Computed values

formula & symmetry & theory & result \\
\hline
TiCu₂ & P4/nmm & PET-MAD-S 1.6 (machine-learned potential) & Hill shear modulus 52.45 GPa; modulus of elasticity (Hill average) 138.3 GPa; elastic stiffness coefficient c11 155.2 GPa; elastic stiffness coefficient c12 122.6 GPa; elastic stiffness coefficient c13 104.5 GPa; elastic stiffness coefficient c33 169.6 GPa \\
In₂Al₃As₃Sb₂ & Imm2 & PET-OMat-S (machine-learned potential) & Hill shear modulus 27.08 GPa; modulus of elasticity (Hill average) 69.22 GPa; Poisson's ratio νH in the Hill approximation 0.278; Vickers hardness HV from an empirical formula 4.089 GPa; longitudinal wave speed cL in a polycrystal 4.398 km s⁻¹; S-wave velocity of the polycrystalline material 2.438 km s⁻¹ \\